Simulation summary

formula & case & theory & remark & electric quadrupole coupling constant C_Q of the ²H nucleus [MHz] & electric-field-gradient (EFG) asymmetry η \\
\hline
amorphous In-Ga oxide (In:Ga = 2:1) & H atom (of a hydroxyl; nearest O at 1.006 and 1.70 Å; its O has Ga at 1.97 Å (which has 4 O), In at 2.32 Å (4 O), In at 2.41 Å (6 O)) at interstitial H (charge -1; as a hydroxyl; nearest metals Ga at 2.4 Å, In at 2.4 Å, Ga at 2.4 Å, In at 2.7 Å and Ga at 2.7 Å) & HSE06 on r2SCAN geometries & such values missed their lab check, which had only other elements; a learned potential made the glass; the structure isn't a minimum in HSE06; metals trap two of the electrons, and in HSE06 such forms are almost never as stable as charge +1 & 0.181 & 0.07 \\
low-density amorphous InGaZnO$_{4}$ (4.75 g/cm³) & H atom (of a hydroxyl; nearest O at 0.966 and 2.37 Å; its O has Ga at 1.81 Å (which has 4 O), Zn at 1.98 Å (4 O)) at interstitial H (charge +1; as a hydroxyl; nearest metals Ga at 2.4 Å, Zn at 2.6 Å, Ga at 3.2 Å, In at 3.2 Å and Ga at 3.4 Å) & HSE06 on r2SCAN geometries & such values missed their lab check, which had only other elements; a learned potential made the glass; includes a lasting rearrangement of the glass & 0.296 & 0.08 \\
amorphous phase of In-Ga-Zn-O with 3:1:2 cation stoichiometry & H atom (neighbours In at 1.88 Å (which has 5 O), In at 2.05 Å (4 O); nearest O at 2.56 and 2.57 Å) at an O vacancy holding two H (charge 0; as two H on metals; the missing O was bonded to 2 In and 1 Ga; nearest metals Ga at 1.8 Å, In at 2.1 Å, In at 2.4 Å, Ga at 3.4 Å and Zn at 3.5 Å) & HSE06 on r2SCAN geometries & such values missed their lab check, which had only other elements; a learned potential made the glass & 0.038 & 0.61 \\
amorphous oxide of In and Zn in the atomic ratio 1:3 & H atom (of a hydroxyl; nearest O at 1.007 and 1.59 Å; its O has Zn at 1.96 Å (which has 4 O), Zn at 2.06 Å (4 O), In at 2.27 Å (6 O)) at interstitial H (charge -1; as a hydroxyl; nearest metals In at 2.3 Å, Zn at 2.4 Å, Zn at 2.6 Å, In at 2.7 Å and Zn at 2.7 Å) & r²SCAN & such values missed their lab check, which had only other elements; a learned potential made the glass; it may ionize in a larger cell; metals trap two of the electrons, and in HSE06 such forms are almost never as stable as charge +1 & 0.176 & 0.06 \\
amorphous oxide of Ga and Zn in the atomic ratio 5:1 & H atom (of a hydroxyl; nearest O at 0.969 and 2.30 Å; its O has Zn at 1.95 Å (which has 5 O), Ga at 1.96 Å (5 O)) at interstitial H (charge -1; as a hydroxyl; nearest metals Zn at 2.4 Å, Ga at 2.4 Å, Ga at 2.9 Å, Ga at 3.1 Å and Ga at 3.6 Å) & r²SCAN & such values missed their lab check, which had only other elements; a learned potential made the glass; metals trap two of the electrons, and in HSE06 such forms are almost never as stable as charge +1; includes a lasting rearrangement of the glass & 0.286 & 0.09 \\
amorphous phase of In-Ga-Zn-O with 2:1:2 cation stoichiometry & H atom (of a hydroxyl; nearest O at 0.971 and 2.15 Å; its O has Ga at 2.02 Å (which has 5 O), Ga at 2.02 Å (5 O), Zn at 2.29 Å (5 O)) at interstitial H (charge -1; as a hydroxyl; nearest metals Ga at 2.5 Å, Ga at 2.6 Å, Zn at 2.7 Å, Zn at 2.7 Å and Zn at 3.0 Å) & r²SCAN & such values missed their lab check, which had only other elements; a learned potential made the glass; it may ionize in a larger cell; metals trap two of the electrons, and in HSE06 such forms are almost never as stable as charge +1; includes a lasting rearrangement of the glass & 0.279 & 0.07 \\
a-Ga$_{2}$O$_{3}$ & H atom (neighbours Ga at 1.71 Å (which has 4 O), Ga at 1.82 Å (4 O); nearest O at 2.64 and 2.65 Å) at an O vacancy holding two H (charge +2; as one H on metal and a hydroxyl; the missing O was bonded to 3 Ga; nearest metals Ga at 1.8 Å, Ga at 1.9 Å, Ga at 2.4 Å, Ga at 3.1 Å and Ga at 3.5 Å) & LAK on r2SCAN geometries & such values missed their lab check, which had only other elements; a learned potential made the glass & 0.062 & 0.39 \\
amorphous oxide of In and Zn in the atomic ratio 1:1 & H atom (of a hydroxyl; nearest O at 1.023 and 1.48 Å; its O has Zn at 1.99 Å (which has 4 O), In at 2.20 Å (6 O), In at 2.27 Å (6 O)) at interstitial H (charge -1; as a hydroxyl; nearest metals Zn at 2.0 Å, In at 2.4 Å, In at 2.7 Å, In at 2.7 Å and In at 3.0 Å) & LAK on r2SCAN geometries & such values missed their lab check, which had only other elements; a learned potential made the glass; metals trap two of the electrons, and in HSE06 such forms are almost never as stable as charge +1 & 0.137 & 0.22 \\
amorphous In-Ga-Zn oxide (In:Ga:Zn = 4:1:1) & H atom (of a hydroxyl; nearest O at 1.007 and 1.66 Å; its O has In at 2.22 Å (which has 6 O), In at 2.28 Å (5 O), In at 2.30 Å (5 O)) at interstitial H (charge +1; as a hydroxyl; nearest metals In at 2.7 Å, Ga at 2.7 Å, In at 2.7 Å, In at 2.8 Å and In at 2.9 Å) & LAK on r2SCAN geometries & such values missed their lab check, which had only other elements; a learned potential made the glass & 0.175 & 0.04 \\
amorphous Ga-Zn oxide (Ga:Zn = 2:1) & H atom (neighbours Ga at 1.58 Å (which has 3 O), Ga at 1.86 Å (4 O); nearest O at 2.42 and 2.44 Å) at interstitial H (charge -1; as H on metal; nearest metals Ga at 1.6 Å, Ga at 1.9 Å, Ga at 2.6 Å, Zn at 2.7 Å and Zn at 3.2 Å) & LAK on r2SCAN geometries & such values missed their lab check, which had only other elements; a learned potential made the glass; usually not the lowest form at this charge & 0.088 & 0.26 \\
amorphous oxide of Ga and Zn in the atomic ratio 1:5 & H atom (neighbours Zn at 1.70 Å (which has 3 O), Zn at 1.76 Å (3 O); nearest O at 2.80 and 2.83 Å) at interstitial H (charge -1; as H on metal; nearest metals Zn at 1.7 Å, Zn at 1.8 Å, Zn at 2.6 Å, Zn at 3.3 Å and Zn at 3.3 Å) & LAK on r2SCAN geometries & such values missed their lab check, which had only other elements; a learned potential made the glass; usually not the lowest form at this charge & 0.068 & 0.10 \\
amorphous In-Zn oxide (In:Zn = 2:1) & H atom (neighbours Zn at 1.62 Å (which has 3 O), In at 2.13 Å (5 O), In at 2.23 Å (5 O); nearest O at 2.49 and 2.62 Å) at an O vacancy holding one H (charge +1; as H on metal; the missing O was bonded to 3 In and 1 Zn; nearest metals Zn at 1.8 Å, In at 2.1 Å, In at 2.3 Å, In at 2.6 Å and In at 3.4 Å) & r²SCAN & such values missed their lab check, which had only other elements; a learned potential made the glass & 0.058 & 0.45 \\